compound & space group & case & method & remark & result \\
\hline
Nb2SbO7F & Cmmm & - & r2SCAN & - & directionally averaged hole effective mass (harmonic mean) 2.205 mₑ \\
COS & R3m & at 3 GPa & r2SCAN-L & - & directionally averaged hole effective mass (harmonic mean) 3.137 mₑ \\
ZnCaAsI & R-3m & +3.6% shear strain between [1-100] and [0001] & LDA & - & directionally averaged hole effective mass (harmonic mean) 0.278 mₑ; strain energy 0.837 meV per atom; stress in shear 0.244 GPa \\
pseudowollastonite-type SrSiO3 & - & -0.5% biaxial strain in the (010) plane & r2SCAN & doubtful & directionally averaged hole effective mass (harmonic mean) 4.379 mₑ \\
C28H10F8S4 & P2_1/c & - & optB88-vdW & doubtful & directionally averaged hole effective mass (harmonic mean) 2.138 mₑ \\
Ga4B2N4AsP & Cm & - & r2SCAN & doubtful & directionally averaged hole effective mass (harmonic mean) 0.313 mₑ \\
InKSe2 & R-3m & - & PBEsol+D3(BJ) & - & directionally averaged hole effective mass (harmonic mean) 0.531 mₑ \\
C10H10Br4N2Zn & P2_1/c & - & r2SCAN+D3(BJ)-ATM & doubtful & directionally averaged hole effective mass (harmonic mean) 9.226 mₑ \\
NbAlSr2O6 & Fm-3m & -3% biaxial strain in the (001) plane & LAK & doubtful & directionally averaged hole effective mass (harmonic mean) 1.180 mₑ \\
InAgSiSe4 & I-4 & - & MS2 & - & directionally averaged hole effective mass (harmonic mean) 1.104 mₑ \\
Sc2S2Se & Immm & +3% shear strain between [001] and [100] & r2SCAN & doubtful & directionally averaged hole effective mass (harmonic mean) 0.357 mₑ \\
C18H10Cl2O2Se2 & P-1 & at 2 GPa & rVV10 & doubtful & directionally averaged hole effective mass (harmonic mean) 4.153 mₑ \\
ordered Mg0.5Zn0.5O & I-42d & +0.75% biaxial strain in the (001) plane & LDA & - & directionally averaged hole effective mass (harmonic mean) 0.945 mₑ; strain energy 0.346 meV per atom; mean in-plane stress σ_∥ (positive = tensile) 0.621 GPa \\
Sc2STe2 & Cm & - & r2SCAN+D3(BJ) & doubtful: the gap is so narrow that the bands may be inverted & directionally averaged hole effective mass (harmonic mean) 0.410 mₑ \\
Sr2TaNbN2O4 & P4cc & - & r2SCAN+rVV10 & doubtful & directionally averaged hole effective mass (harmonic mean) 0.536 mₑ \\
ordered In0.5Al0.25Ga0.25Se & P1 & - & TM & - & directionally averaged hole effective mass (harmonic mean) 0.307 mₑ \\
Be3Pb3S2Se4 & Cm & +1.5% uniaxial strain along [010] & PBEsol & - & directionally averaged hole effective mass (harmonic mean) 0.564 mₑ; median energy of optical transitions 4.096 eV; strain energy 0.979 meV per atom; σ (uniaxial, tension positive) 0.874 GPa \\
Ag3AsS3Te & R3m & - & r2SCAN & - & directionally averaged hole effective mass (harmonic mean) 0.945 mₑ \\
V2Si2O7 & Fd-3m & - & rSCAN & - & directionally averaged hole effective mass (harmonic mean) 2.888 mₑ; maximum local spin moment 1.913 Bohr magnetons \\
GaKBr6 & P1 & on the lattice of RbGaBr6 & SCAN & doubtful & directionally averaged hole effective mass (harmonic mean) 3.268 mₑ \\
OsS2Cl12 & C2/m & - & r2SCAN+rVV10 & doubtful & directionally averaged hole effective mass (harmonic mean) 3.951 mₑ \\
AuCl3 & P2_1/c & - & LDA & doubtful & directionally averaged hole effective mass (harmonic mean) 3.110 mₑ \\
delafossite GaCuO2 & - & +1.5% uniaxial strain along [11-20] & PBEsol & doubtful: two programs disagree under PBEsol & directionally averaged hole effective mass (harmonic mean) 1.053 mₑ \\
CsGeBiI6 & P-31m & - & r2SCAN & - & directionally averaged hole effective mass (harmonic mean) 1.445 mₑ; energy relative to the ordered P312 structure 54.04 meV per atom \\